First-principles data

PbTh2N2 (I4/mmm) was studied in r2SCAN, where its elastic shear modulus equals 34 GPa and its Young's modulus of elasticity equals 84 GPa.
Within the relaxation of a second structure type (r²SCAN+rVV10), ordered In0.5Al0.5Bi (I-42d) is found to have a DFT band gap change on transformation to the α-NaFeO2-type structure of 0.00 eV and a volume change on transformation to the α-NaFeO2-type structure of -19.4 %.